When TiNb2S6 (space group P3m1) is calculated with r2SCAN+rVV10, the largest atom-resolved magnetic moment is 0.43 Bohr magnetons, the net magnetization is 0.00 T, the unsigned degree of spin polarisation at EF is 0.00 % and the energy gain of the FM state over the most stable alternative spin configuration is -9 meV per magnetic atom.
We ran r2SCAN with spin-orbit coupling on monoclinic magnesium ruthenium tungsten oxide (Mg11RuW12O48) (space group P2, #3) and found that its CBM spin splitting (r2SCAN) is 68 meV, its r²SCAN linear spin-splitting constant α_CBM is 0.35 eV Å, its relative weight of the Rashba component in the r2SCAN conduction-band-edge spin texture is 46 %, its uniaxial spin fraction at the CB edge (r2SCAN) is 100 %, its r²SCAN-calculated overall uniaxial share of spin polarisation at the conduction band edge is 100 % and its valley splitting at the valence band maximum (r2SCAN) is 0.000 meV.